Calculated properties

compound & space group & case & method & result \\
\hline
AuIn$_2$ & C2/m & constrained to the CuIn$_2$ lattice & PBE & DOS within ~0.2 eV of E$_F$ 0.293 states/eV per atom; mean Fermi velocity ⟨v$_F$⟩ 11.37 10⁵ m/s \\
zinc-blende GeC & F-43m & +2% biaxial strain in the (001) plane, other dimensions held & GW (G₀W₀@PBE) & theoretical energy gap 2.06 eV \\